## V2Cl2FBr3, two-dimensional crystal
PBE results
remark: doubtful
work function: 5.8 eV

## TiPdGe (titanium palladium germanide) (space group P-62m, No. 189), (10-10) surface, 15.1 Å thick film
PBEsol results
work function: 4.5 eV

## SrCo2As2 (strontium cobalt arsenide) (space group I4/mmm, No. 139), (101) surface, 7.4 Å thick film
optB88-vdW results
work function: 3.8 eV

## ferrous chloride (space group R-3m, No. 166), two-dimensional crystal, 3-layer slab
rev-vdW-DF2 results
work function: 5.7 eV